DFT results

With VASP (PBEsol with hybrid band edges), we obtain for 10^20.68 cm⁻³ Nb-doped WS$_{2}$ from growth at 950 °C and anion share 0.7 (remark: an upper limit) a log10 of the compensating charge density in cm⁻³ of 12.